The etch step *Ge + *OH + HBr(g) → *Ge-Br + H2O(g) (HBr turning OH into H2O; once the site has reacted with 1 HBr) on clean rutile-type GeO2(110) (1.07 nm² cell) was studied in r²SCAN+rVV10 (remark: sensitive to the slab's thickness; charges from the smooth valence density), where its Bader effective charge of the reacting O atom at the reaction's saddle point equals -1.28 e, its Bader effective charge of the reacting Br atom at the reaction's saddle point equals -0.32 e and its Bader effective charge of the reacting H atom at the reaction's saddle point equals 0.41 e.
the cleavage of the Ge–Si bond by aqueous NH2O⁻ in the GeH(SiH3)2-SiH3 cluster model of SiGe (3 further explicit waters, etchant at 1 mol/L, direct path with no adduct) was studied in ωB97M-V/SMD//B3LYP-D4 (remark: this method missed its lab check; the change with temperature is unreliable; ωB97M-V's barriers for Ge and SiGe are far above those from measured etch rates), where its activation free energy at 80 °C (largest rise from the reactants or any earlier minimum) equals 141.8 kJ mol⁻¹ and its log10 of the reaction rate per bond in 1/s from the Eyring equation at 80 °C with 1 M etchant equals -8.1.
interstitial oxygen near the interface between amorphous Al2O3 and the underlying amorphous SiO2 (2.0 Å into the amorphous Al2O3 from interface 1, bonded to 1 Al + 1 O at charge +1, bonded to 3 Al at charge -2) was studied in HSE06 (remark: one site in one model), where its net spin magnetic moment in charge state +1 equals 1 Bohr magnetons, its nearest-neighbor distance of the O atom, to O, charge state +1 equals 1.308 Å, its IAO partial charge on O (charge state +1) equals -0.21 e and its largest atomic Hirshfeld spin population, on O, charge state +1 equals 0.49 Bohr magnetons.
Within LAK on r²SCAN geometries, a Ga atom (bonded to 4 O; 3.05 Å from the defect) at interstitial H (charge +1; as a hydroxyl; nearest metals Zn at 2.3 Å, Zn at 2.3 Å, Ga at 2.4 Å, Zn at 2.5 Å and Ga at 3.0 Å) in amorphous Ga-Zn mixed oxide with a molar Ga-to-Zn ratio of 1:1 (remark: such values missed their lab check; a learned potential made the glass) is found to have a C_Q (e²qQ/h) of ⁷¹Ga of -9.4 MHz.
Within r²SCAN+rVV10, the band of the symmetric Ru-C stretch of CH3 bonded to three Ru (one mode per cell) at the reacting site after the step AlMe3 → AlMe2* + Me* on Ru(0001) with a (2×2) O adlayer at quarter-monolayer coverage in hcp hollows (1.0 nm² cell) (remark: the product may have lower forms) is found to have an average length of the bonds undergoing the stretching vibration of 2.328 Å and a Cartesian IFC between the bonded atoms in the bond direction of 1.7 eV/Å².
A Ga atom (neighbours O at 1.80, 1.85, 1.85 and 1.91 Å; nearest metal Zn at 2.85 Å; 2.08 Å from the defect) at an O vacancy (charge +2; the missing O was bonded to 3 Ga and 1 Zn; nearest metals Ga at 2.1 Å, Ga at 2.3 Å, Ga at 2.3 Å, Zn at 2.4 Å and Ga at 3.0 Å) in amorphous In-Ga-Zn oxide (In:Ga:Zn = 1:3:2) was studied in LAK ΔSCF on r²SCAN geometries (remark: not checked against measurements; a learned potential made the glass; without the cell's charged background, about 0.2 eV higher per unit of positive charge), where its Ga 2p XPS binding energy shift vs. the mean over Ga atoms in the defect-free film equals 0.70 eV.
Within r²SCAN+rVV10 on rescaled r²SCAN geometries, S at a vacancy trap on the N sublattice of Ta2N (tantalum heminitride) (P-31m) (the lowest of the inequivalent N sites, S next to 6 Ta, including the vacancy's formation, S taken from S2 gas, removed N referred to the pure element) (remark: not checked against measurements) is found to have a solution energy E_sol excluding zero-point energy of 2.81 eV and an impurity solution energy after r2SCAN zero-point correction of 2.88 eV.
a freestanding ZrO2 membrane with (101) faces and 8 cation layers, derived from the polar oIII polymorph (Pca2_1) (polar axis c, at +1.5% biaxial strain, bare) was studied in r²SCAN+rVV10 (remark: this method missed its lab check; it may have no barrier to the lower form; only metastable), where its relaxation of the metal-layer spacing d_2,3 compared with the bulk crystal (first layer on the positive side of the polarization) equals 12.5 %, its relaxation of the metal-layer spacing d_3,4 compared with the bulk crystal (first layer on the positive side of the polarization) equals -4.6 %, its relaxation of the metal-layer spacing d_4,5 compared with the bulk crystal (first layer on the positive side of the polarization) equals -2.9 %, its relaxation of the metal-layer spacing d_5,6 compared with the bulk crystal (first layer on the positive side of the polarization) equals 4.1 % and its relaxation of the metal-layer spacing d_6,7 compared with the bulk crystal (first layer on the positive side of the polarization) equals -1.9 %.
the reaction Ir(EtCp)(chd)* → Ir(cyclo[C(CHCH3)CHCHCHCH])(chd)* + H* on Ir(211) precovered with 7.7 CO per nm² (1.82 nm² cell, chd: 1,3-cyclohexadiene) was studied in rev-vdW-DF2 (remark: this method missed its lab check on clean surfaces' barriers; the barrier may be far too high, as the path may not begin at the reactant's lowest pose; the clean surface's value is doubtful; it binds differently on the clean surface), where its coverage-induced shift of the transition-state energy from its clean-surface value, both relative to the gas phase equals 3.71 eV.
Substitutional hydrogen on the oxygen site (H_O) in rhombohedral yttrium oxide fluoride (R-3m) was studied in DD-RSH-CAM (remark: this charge state isn't settled), where its dNN(H–Y) at q = -5 equals 2.23 Å and its H displacement from the ideal lattice site, charge state -5 equals 1.83 Å.
Cleavage along the (111) plane of ZnSe (zinc monoselenide) (F-43m) (cut between atomic planes 2.45 Å apart, with Zn outermost on one side and Se on the other) was studied in r²SCAN, where its energy per unit area to pull the two half-crystals rigidly apart by 1.4 Å equals 1.574 J m⁻², its energy per unit area to pull the two half-crystals rigidly apart by 1.9 Å equals 1.963 J m⁻², its energy per unit area to pull the two half-crystals rigidly apart by 2.6 Å equals 2.250 J m⁻² and its energy per unit area to pull the two half-crystals rigidly apart by 3.6 Å equals 2.433 J m⁻².
Within HSE06, substitutional potassium on the scandium site (K_Sc) in cubic scandium sesquioxide (on the 8a site with 6 O neighbours at a mean 2.12 Å) (remark: a charge may not be stable; the host's gap may be too narrow) is found to have an E(+2/+1) - E_VBM of 0.41 eV, an E_CBM - E(+2/+1) of 5.31 eV, an E(+1/0) - E_VBM of 0.64 eV, a donor ionization energy (+1/0) of 5.07 eV, an acceptor ionization energy (0/-1) of 0.95 eV and an E_CBM - E(0/-1) of 4.77 eV.
bulk GaAs (F-43m) in which 1.56% of the gallium sites are occupied by lead (impurity density 3.4×10²⁰ cm⁻³) (periodic array of neutral dopants, at the undoped r2SCAN lattice, no spin-orbit coupling) was studied in LAK on r²SCAN geometries (remark: not checked against measurements; its carriers are neither clearly free nor bound), where its magnetic moment per dopant atom equals 0.91 Bohr magnetons, its site-projected magnetic moment of Pb equals 0.13 Bohr magnetons and its magnetic moment on the atoms neighboring Pb equals 0.36 Bohr magnetons.
Within LAK on r²SCAN geometries, an O atom (bonded to 2 In, 1 Ga and 1 Zn; to 1 In, 2 Ga and 1 Zn without the defect; 3.51 Å from the defect) at interstitial H (charge +1; as a hydroxyl; nearest metals Ga at 2.5 Å, In at 2.6 Å, Zn at 2.7 Å, In at 2.8 Å and Ga at 2.8 Å) in amorphous In-Ga-Zn-O (In:Ga:Zn = 2:3:1) (remark: such values missed their lab check; a learned potential made the glass) is found to have a C_Q (e²qQ/h) of ¹⁷O of -2.98 MHz.
Zn on B's site in zinc-blende BN (charge 0, spin 1/2, about C3v symmetry, nucleus: N with 3 B at 1.50 to 1.53 Å and 1 Zn at 1.81 Å, 2.96 Å from the atom with the most spin, mean of 3 alike) was studied in HSE06, where its ¹⁴N principal hyperfine coupling constant (smallest in magnitude) equals -1.67 MHz, its intermediate-magnitude principal value of the ¹⁴N hyperfine tensor equals -1.74 MHz, its ¹⁴N hyperfine A-tensor eigenvalue with the largest absolute value equals 7.51 MHz and its core spin-polarisation contribution to the ¹⁴N Fermi contact term equals -2.93 MHz.
Within r²SCAN, Ti substituting for In at the P core of a 90° Shockley partial in InP (indium monophosphide) (F-43m) (Burgers vector 1/6⟨112⟩, line along ⟨110⟩, glide plane (111), core structure: glide set, with the double-period reconstruction, one defect per 16.7 Å of line) (remark: not checked against measurements) is found to have a +1/0 charge-state transition energy at the dislocation core, referenced to the bulk valence band edge of 0.58 eV, a 0/-1 charge-state transition energy at the dislocation core, referenced to the bulk valence band edge of 0.79 eV and a (+1/0) transition level above the bulk valence band maximum for the defect in bulk material of 0.66 eV.
Substitutional gallium on the magnesium site next to substitutional boron on the magnesium site (Ga_Mg–B_Mg) in MgO (magnesium monoxide) (charge +1, spin 1/2, about Cs symmetry, nucleus: Mg with 6 O at 2.04 to 2.12 Å and 1 B at 2.53 Å, 2.53 Å from the atom with the most spin) was studied in DD-PBE0 on HSE06 geometries (remark: this charge is never the stable one), where its ²⁵Mg quadrupolar coupling constant CQ equals -1.52 MHz and its N↑ − N↓ in the atom's Voronoi cell equals 0.005 electrons.
Substitutional palladium on the nitrogen site (Pd_N) in HfN (hafnium(III) nitride) (Fm-3m) was studied in PBEsol on r²SCAN geometries (remark: not checked against measurements), where its dissolution energy of Pd with bulk Pd and N2 as reference states equals 6.51 eV.
Within LAK on r²SCAN geometries, a Zn atom (bonded to 4 O; 3.76 Å from the defect) at an O vacancy holding one H (charge +1; as H on metal; the missing O was bonded to 1 In, 1 Ga and 1 Zn; nearest metals Ga at 1.8 Å, Zn at 1.9 Å, In at 2.3 Å, Ga at 3.2 Å and Ga at 3.5 Å) in amorphous In-Ga-Zn-O (In:Ga:Zn = 3:2:1) (remark: such values missed their lab check; a learned potential made the glass) is found to have a ⁶⁷Zn quadrupolar coupling constant C_Q of -20.5 MHz.
The band of the antisymmetric deformation of CH3 bonded to C (6 modes per cell) at the reacting site after the step O-HfCl3* + tBuOH → O-HfCl2(OtBu)* + HCl (earlier: HfCl4 binds at O-H and loses Cl as HCl) on SiO2(101) (α-cristobalite, 4.9 single silanols/nm²) (1.6 nm² cell) was studied in PBEsol (remark: such values missed their lab check in r2SCAN+rVV10; the product may have lower forms), where its intensity-weighted average harmonic wavenumber equals 1429 1/cm.
aqueous H2O2 oxidation of Si–H in Si(SiH3)2(OH)-H with NH3 present, a cluster model of Si (3 further explicit waters, etchant at 1 mol/L, its parts already together, multistep oxidation) was studied in ωB97M-V/SMD//B3LYP-D4 (remark: this method missed its lab check), where its electronic part (gas phase) of the Gibbs activation barrier at 25 °C equals 86.9 kJ mol⁻¹, its solvation part of ΔG_act (continuum model, T = 25 °C) equals -48.2 kJ mol⁻¹, its vibrational zero-point term in the activation Gibbs energy at T = 25 °C equals 5.0 kJ mol⁻¹, its finite-temperature enthalpy correction to the Gibbs free energy barrier (without ZPVE) at 25 °C equals -1.2 kJ mol⁻¹ and its −TΔS‡ at 25 °C equals 57.4 kJ mol⁻¹.
Si–O bond cleavage in Si(OH)F2-OSiH3 (a cluster model of SiO2) by H3PO4 in aqueous solution (1 further explicit water, etchant at 1 mol/L, associative path) was studied in DLPNO-CCSD(T)/CBS//B3LYP-D4 plus ωB97M-V/SMD solvation (remark: this method missed its lab check; in ωB97M-V/SMD it lies below a neighboring minimum, so is no barrier from that side), where its free energy of the Si–O bond-forming transition state TS1 relative to the isolated reactants at 25 °C equals 34.2 kJ mol⁻¹ and its relative free energy of the second transition structure (H transfer) at 25 °C, with the sum of the isolated reactants set to zero equals 60.8 kJ mol⁻¹.
planar-constrained hexagonal h-GaN with 16.7% of the cations replaced by Mg and 16.7% by Hf (clamped to the wurtzite phase's (0001) plane at 0% biaxial strain, one quasi-random Ga32Mg8Hf8N48 cell) was studied in r²SCAN (remark: not checked against measurements), where its lattice parameter a equals 3.285 Å and its c-axis lattice constant equals 4.917 Å.
An O atom (bonded to 3 In and 1 Ga; 2.75 Å from the defect) at an O vacancy (charge +2; the missing O was bonded to 2 In and 1 Ga; nearest metals Ga at 2.3 Å, In at 2.5 Å, Zn at 2.6 Å, In at 2.9 Å and Zn at 3.2 Å) in amorphous phase of InGaZnO4 (3 K/ps quench) was studied in LAK on r²SCAN geometries (remark: such values missed their lab check; a learned potential made the glass; includes a lasting rearrangement of the glass), where its C_Q (e²qQ/h) of ¹⁷O equals 2.79 MHz.
a free-standing wurtzite (P6_3mc) ZnO(0001) slab with 7 cation layers (2×2 cell, with 2 × (OH⁻ added on the positive face and H⁺ added on the negative face), doped with 1 In for Zn and 1 N for O per 36 Å² cell, dopants in the outermost cation layer at the polarization's positive face) was studied in PBEsol on r²SCAN+rVV10 geometries (remark: not checked against measurements), where its solution energy (taking up bixbyite In2O3 and NH3 and giving off wurtzite ZnO and H2O) equals 0.986 eV per In.
An ordered monolayer of C6H6O (R-OH → RO* + ½ H2, R = phenyl) on unmodified aluminum (111) (4.15 molecules per nm², 2 per cell) was studied in rev-vdW-DF2, where its mean number of surface anchoring bonds equals 1.5 per molecule and its mean bonding distance between oxygen in the molecule and aluminum in the surface equals 1.88 Å.
Within HSE06 ΔSCF on r²SCAN+rVV10 geometries, an N atom (bonded to 2 H and C, and to Hf of the surface; donating an H bond to O) of intact adsorbed aniline on fluorine-terminated m-HfO2(001) with a bridging F density of 7.6 nm⁻² (coverage 0.95 per nm²) (remark: not checked against measurements; one of several forms of this termination; the surface is metastable, as it has a lower form) is found to have a ΔEB(N 1s) relative to N bound to 2 H and C in aniline vapor of 0.70 eV.
Within r²SCAN+rVV10, a freestanding (110)-oriented film of TiO2 in the α-PbO2 structure (Pbcn, 4 cation layers thick) (indexed on a 4.5 × 5.5 × 4.9 Å cell, with 3 H2O taken up on each face per 35 Å² cell) (remark: not checked against measurements; some molecules are loosely bound and turn easily; sensitive to the arrangement of H) is found to have a CN_eff (cation layer 1 from the higher-E_vac side) of 5.6, a CN_eff (cation layer 2 from the higher-E_vac side) of 5.6, a CN_eff (cation layer 3 from the higher-E_vac side) of 5.6 and a CN_eff (cation layer 4 from the higher-E_vac side) of 5.5.
A Ga atom (in CH3Ga; bonded to C, and to 2 N of the surface) of reacted GaMe3 (split into CH3Ga (on N) and 2 × CH3 (on Si)) on bare β-Si3N4(10-10) (coverage 0.76 per nm²) was studied in PBEsol ΔSCF on r²SCAN+rVV10 geometries (remark: its lab check passed, but had no case like this; its calibration, in a metal, may not carry over; other products may be lower), where its Ga 2p3/2 core ionization energy (relative to the vacuum level of the surface with no adsorbate, calibrated using one experimental peak) equals 1123.68 eV.
Within HSE06, an O vacancy with 2 H atoms added near the interface between amorphous SiO2 and β-Ga2O3(-201) (1.0 Å into the β-Ga2O3 from interface 1) (remark: one site in one model; a metastable level; this method missed its lab check) is found to have a (+1/0) charge transition level above the VBM of β-Ga2O3 of 3.40 eV.
Nb on Li's site in ferroelectric LiTaO3 (R3c) was studied in HSE06, where its dNN(Nb–O) at q = -2 equals 2.20 Å and its Nb displacement from the ideal lattice site, charge state -2 equals 0.41 Å.
Within DD-r²SCAN, interstitial manganese next to a substitutional gallium impurity (Mn_i–Ga_Si) in Si (elemental silicon) (net spin 5 μB at charge +1 and 4 μB at charge 0) (remark: such values missed their lab check) is found to have a vertical transition energy for radiative electron capture, initial charge state +1 of 0.30 eV, a vertical optical transition energy for electron ionization at q = 0 of 0.45 eV, a classical (Franck-Condon) emission energy for radiative hole capture at charge 0 of 0.70 eV and a vertical photoionization energy for hole emission from charge state +1 of 0.85 eV.